Computed values

compound	space group	case	theory	remark	result
4H-silicon carbide	-	Cu incorporated on the Si sublattice (CuSi), 4H polytype, charge +1, spin 1, on the hexagonal site of Si, about C1 symmetry, nucleus: C with 3 Si at 1.88 to 1.90 Å and 1 Cu at 2.02 Å, 3.27 Å from the atom with the most spin	hybrid DFT (HSE06)	-	carbon-13 contact hyperfine coupling 4.95 MHz; axial component b of the carbon-13 hyperfine tensor (A∥ = a + 2b) 3.24 MHz; net unpaired spin inside the atomic Voronoi polyhedron 0.057 electrons; local s-channel spin population (PAW-sphere projection) 0.002 electrons; Np↑ − Np↓ in the atom's PAW sphere 0.031 electrons
C	Fd-3m	Cu on C's site, charge 0, spin 3/2, about Td symmetry, nucleus: C with 4 C at 1.53 to 1.55 Å, 3.92 Å from the atom with the most spin, mean of 12 alike	r2SCAN on HSE06 geometries	in a test radical the isotropic part was over 25% off the all-electron value	carbon-13 contact hyperfine coupling 9.99 MHz; axial component b of the carbon-13 hyperfine tensor (A∥ = a + 2b) 1.59 MHz